InAlPSb in R3m, under biaxial strain of -2% in the (0001) plane
functional: HSE06
computed Eg^dir: 0.804 eV

In2AlGaO6 in R3
functional: HSE06@PBE
computed Eg^dir: 3.491 eV

AuScTe2 in P-3m1
functional: HSE06
computed Eg^dir: 1.168 eV

Sn4Ge4SeTe7 in Cm, under biaxial strain of -1.5% in the (100) plane
functional: HSE06@PBE
computed Eg^dir: 0.535 eV

LiAgGeO3 in Pmm2
functional: GGA-PBE
computed Eg^dir: 1.089 eV

Cd2HgF6 in P-3m1
functional: GGA-PBEsol
computed Eg^dir: 1.928 eV

Sn3GeO8 in Immm
functional: GGA-PBE
computed Eg^dir: 0.741 eV

BPO4 in I222
functional: LDA
computed Eg^dir: 6.123 eV